First-principles data

A Ga atom (bonded to 4 O; to 5 O without the defect; 2.54 Å from the defect) at an O vacancy (charge +2; the missing O was bonded to 3 Ga and 1 Zn; nearest metals Ga at 1.9 Å, Zn at 2.4 Å, Ga at 2.4 Å, Ga at 2.5 Å and Ga at 3.2 Å) in amorphous Ga-Zn oxide (Ga:Zn = 5:1) was studied in LAK on r2SCAN geometries (remark: such values missed their lab check; a learned potential made the glass), where its quadrupole coupling C_Q of ⁷¹Ga equals 23.8 MHz.